## orthorhombic ordered Mg0.25Cd0.25Zn0.5Se [Pmm2]
GLLB-SC results
hole mass (harmonic mean over directions): 0.412 m_e

## SrPbH2O2ClBr [P3m1], 1 + 1 superlattice
DFT-r2SCAN results
hole mass (harmonic mean over directions): 1.852 m_e
median energy of the optical transitions: 8.072 eV

## Al2NbVO8 [F-43m], 1 + 1 superlattice
DFT-PBEsol results
hole mass (harmonic mean over directions): 1.552 m_e

## orthorhombic CsKNbVN4 [Pmm2], superlattice with 2/2 periodicity
DFT-HSE06 results
remark: doubtful
hole mass (harmonic mean over directions): 0.373 m_e

## monoclinic BaCaZrPbO6 [C2/m], superlattice with 2/2 periodicity
DFT-r2SCAN results
remark: doubtful: two programs disagree under PBEsol
hole mass (harmonic mean over directions): 2.114 m_e

## monoclinic ZnGePSb [Cc]
GLLB-SC results
hole mass (harmonic mean over directions): 0.116 m_e

## Ti2Ru3Bi2 [R3m]
MVS results
hole mass (harmonic mean over directions): 0.488 m_e

## trigonal MgYCuAsP [P3m1], superlattice with 1/1 periodicity
DFT-r2SCAN results
hole mass (harmonic mean over directions): 0.348 m_e
shear modulus (Hill average): 51.57 GPa
Young's modulus (Hill average): 129.0 GPa
elastic constant C11: 166.1 GPa
elastic constant C12: 52.36 GPa
elastic constant C13: 50.70 GPa

## CsAuHgTeSe [Aem2], 1 + 1 superlattice
DFT-r2SCAN results
hole mass (harmonic mean over directions): 0.598 m_e

## tetragonal CsBaSb [P4/nmm]
mBEEF results
remark: doubtful
hole mass (harmonic mean over directions): 1.218 m_e

## MgGeSbAs [I212121], 3 + 3 superlattice
DFT-PBEsol results
hole mass (harmonic mean over directions): 0.089 m_e

## Rb2Pt3S4 [Fmmm]
MS2 results
remark: doubtful
hole mass (harmonic mean over directions): 1.195 m_e

## RbLaS2 [R-3m]
PBEsol+SOC results
hole mass (harmonic mean over directions): 0.786 m_e

## rhombohedral Ti2Fe3As2 [R3m]
DFT-PBEsol results
hole mass (harmonic mean over directions): 0.622 m_e

## MgCdHg2Se4 [Pmm2]
vdW-DF-C09 results
remark: doubtful: the gap is so narrow that the bands may be inverted
hole mass (harmonic mean over directions): 0.083 m_e

## RhSnS [P21/c]
DFT-r2SCAN results
remark: doubtful: the gap is so narrow that the bands may be inverted
hole mass (harmonic mean over directions): 0.346 m_e